{"formula": "MgF2", "sg": "P4_2/mnm", "case": "(110) cleavage, rutile phase, fluorine termination on both faces, cut through a 0.69 Å interlayer gap", "xc": "DFT (r2SCAN)", "areal density of broken bonds [per nm²]": 10.1, "elastic stiffness C′_33 (x′_3 along the plane normal) [GPa]": 228}
{"formula": "Al", "sg": "Fm-3m", "case": "(111) cleavage, bulk interplanar distance at the cut d = 2.30 Å", "xc": "DFT (r2SCAN)", "areal density of broken bonds [per nm²]": 43.6, "elastic stiffness C′_33 (x′_3 along the plane normal) [GPa]": 158}
{"formula": "PtAl2", "sg": "Fm-3m", "case": "cleavage on the (100) plane, fluorite-type structure, cut between atomic planes 1.47 Å apart, with Pt outermost on one side and Al on the other", "xc": "DFT (r2SCAN)", "areal density of broken bonds [per nm²]": 34.5, "elastic stiffness C′_33 (x′_3 along the plane normal) [GPa]": 191}
{"formula": "Au", "sg": "Fm-3m", "case": "cleavage on the (100) plane, cut between atomic planes 2.06 Å apart", "xc": "DFT (r2SCAN)", "areal density of broken bonds [per nm²]": 47.0, "elastic stiffness C′_33 (x′_3 along the plane normal) [GPa]": 166}
{"formula": "ZrN", "sg": "Fm-3m", "case": "cleavage on the (100) plane, cut between atomic planes 2.29 Å apart, with Zr and N outermost on both sides", "xc": "DFT (r2SCAN)", "areal density of broken bonds [per nm²]": 19.0, "elastic stiffness C′_33 (x′_3 along the plane normal) [GPa]": 541}
{"formula": "InAs", "sg": "F-43m", "case": "(110) cleavage, cleaved between atomic layers 2.16 Å apart, each surface terminated by both In and As", "xc": "DFT (r2SCAN)", "areal density of broken bonds [per nm²]": 7.6, "elastic stiffness C′_33 (x′_3 along the plane normal) [GPa]": 102}
{"formula": "ZrC", "sg": "Fm-3m", "case": "(211) cleavage, a cut that shares one atomic plane's atoms between the two sides, with C outermost on one side and Zr on the other", "xc": "DFT (r2SCAN)", "remark": "this cut was chosen for its relaxed work, and a flat one may break fewer bonds", "areal density of broken bonds [per nm²]": 29.4}